Calculated properties

Pt substituting for Sc at the ScSi(010)/Si(001) interface, 0.42×10¹⁴ per cm² by r²SCAN (remark: another sort of site lies lower; the Fermi level reaches a band edge; an idealized interface; this method failed its lab check) → n-type SBH modulation by the interfacial dopant, relative to the undoped contact 0.01 eV
(11-21)-oriented Er3Si5 contact on (001)-oriented silicon, with gallium substituted for silicon at the interface, 1.69×10¹⁴ per cm² by HSE06 (remark: a coarse k-mesh; an idealized interface; the same calculation in r2SCAN failed its lab check) → n-type SBH modulation by the interfacial dopant, relative to the undoped contact -0.06 eV
Te in place of Si at the interface of C49-TiSi2(010) on Si(001), 0.84×10¹⁴ per cm² by r²SCAN (remark: an idealized interface; this method failed its lab check) → n-type SBH modulation by the interfacial dopant, relative to the undoped contact 0.11 eV